crystal & symmetry & case & method & result \\
\hline
Al2SiO5 & Pnnm & interstitial O, in the growth that favours it most & r²SCAN with HSE06 band edges & formation energy in the +2 charge state with the Fermi level at the valence band maximum 1.92 eV; formation energy in the +1 charge state with the Fermi level at the valence band maximum 2.12 eV; formation energy in the 0 charge state with the Fermi level at the valence band maximum 3.42 eV; formation energy in the -1 charge state with the Fermi level at the valence band maximum 5.71 eV; formation energy in the -2 charge state with the Fermi level at the valence band maximum 9.62 eV \\
Sr2Bi2Se5 & P-3m1 & - & r²SCAN+rVV10 & electron affinity E$_{EA}$ of the free-standing monolayer 4.92 eV; monolayer thickness between outermost atomic centers 14.20 Å; single-layer strain on separation from the parent crystal -0.3 %; interlayer d-spacing of the bulk 16.91 Å; min. interlayer contact length 3.69 Å \\